Computed values

| Formula | Case | Theory | Result |
|---|---|---|---|
| hexagonal BN | vacancy-C pair (V_N–C_N), at the measured lattice, charge +1, spin 1/2, about Cs symmetry, nucleus: B with 2 N at 1.40 to 1.41 Å, 2.85 Å from the atom with the most spin | r2SCAN on HSE06 geometries | ¹¹B quadrupolar coupling constant CQ -4.04 MHz; atomic spin population (Voronoi partitioning) -0.002 electrons |
| rock-salt MgO | F-B pair (F_O–B_Mg), charge +1, spin 1/2, about Cs symmetry, nucleus: B with 3 O at 1.51 to 1.53 Å and 3 Mg at 2.53 to 2.54 Å, part of the defect and with the most spin | HSE06 | ¹¹B quadrupolar coupling constant CQ -1.29 MHz; EFG asymmetry parameter η 0.15; atomic spin population (Voronoi partitioning) 0.644 electrons; s contribution to the site's PAW-sphere spin magnetisation 0.119 electrons; local p-channel spin population (PAW-sphere projection) 0.267 electrons |